* Ca-Mg-Pt-In compound CaMgPtIn (#38): r2SCAN reflection dip wavelength λ_dip 520 nm, reflectivity at the dip wavelength 46 %
* HoCu4Al8 (I4/mmm): r2SCAN reflection dip wavelength λ_dip 650 nm, reflectivity at the dip wavelength 63 %
* V-W-Cr compound V₂W₃Cr₂ (#166): r2SCAN reflection dip wavelength λ_dip 400 nm, reflectivity at the dip wavelength 53 %
* Zr-Co-Cu-Al compound ZrCoCuAl (#216): r2SCAN reflection dip wavelength λ_dip 400 nm, reflectivity at the dip wavelength 40 %
* Y₂ZnSe (yttrium zinc selenide) (#63): r2SCAN reflection dip wavelength λ_dip 400 nm, reflectivity at the dip wavelength 23 %
* La-Y-Ru-Pd compound LaYRuPd (#216): r2SCAN reflection dip wavelength λ_dip 400 nm, reflectivity at the dip wavelength 44 %
* Ti-W-Mn compound TiWMn₂ (#225): r2SCAN reflection dip wavelength λ_dip 450 nm, reflectivity at the dip wavelength 60 %
* Hf-Rh-Zn compound Hf₃Rh₄Zn (#166): r2SCAN reflection dip wavelength λ_dip 530 nm, reflectivity at the dip wavelength 36 %
* Y2Cu3GaAl4 (P-4m2): r2SCAN reflection dip wavelength λ_dip 630 nm, reflectivity at the dip wavelength 45 %
* Sc-Zr-Ru compound Sc₃ZrRu₄ (#166): r2SCAN reflection dip wavelength λ_dip 720 nm, reflectivity at the dip wavelength 35 %
* Mg-Zn-Sn compound Mg₅Zn₄Sn (#123): r2SCAN reflection dip wavelength λ_dip 550 nm, reflectivity at the dip wavelength 76 %
* Sc-Zr-Ni-Ir compound ScZrNiIr (#216): r2SCAN reflection dip wavelength λ_dip 450 nm, reflectivity at the dip wavelength 36 %
* V₂Pd₂C (vanadium palladium carbide) (#166): r2SCAN reflection dip wavelength λ_dip 720 nm, reflectivity at the dip wavelength 54 %
* BaYSn3 (Cmcm): r2SCAN reflection dip wavelength λ_dip 600 nm, reflectivity at the dip wavelength 43 %
* Heusler InPd₂Dy: r2SCAN reflection dip wavelength λ_dip 460 nm, reflectivity at the dip wavelength 20 %
* Sc2MgMnC (P4/mmm): r2SCAN reflection dip wavelength λ_dip 700 nm, reflectivity at the dip wavelength 46 %
* Ta-Mo compound TaMo₂ (#139): r2SCAN reflection dip wavelength λ_dip 530 nm, reflectivity at the dip wavelength 54 %
* Sc6As2Se3S (C2/m): r2SCAN reflection dip wavelength λ_dip 620 nm, reflectivity at the dip wavelength 21 %
* GaBiAsO₆ (#163): r2SCAN reflection dip wavelength λ_dip 720 nm, reflectivity at the dip wavelength 15 %
* Ba-Mg-Ag compound Ba₆MgAg₅ (#65): r2SCAN reflection dip wavelength λ_dip 650 nm, reflectivity at the dip wavelength 24 %
* Mg-Zr-Zn compound MgZrZn (#107): r2SCAN reflection dip wavelength λ_dip 520 nm, reflectivity at the dip wavelength 47 %
* Y-Mg-Au-Zn compound YMg₂Au₄Zn (#166): r2SCAN reflection dip wavelength λ_dip 520 nm, reflectivity at the dip wavelength 62 %
* Ba-Ag-Zn-Ga compound BaAgZnGa₂ (#119): r2SCAN reflection dip wavelength λ_dip 400 nm, reflectivity at the dip wavelength 45 %
* La-Co-Ir compound La₄CoIr (#65): r2SCAN reflection dip wavelength λ_dip 430 nm, reflectivity at the dip wavelength 43 %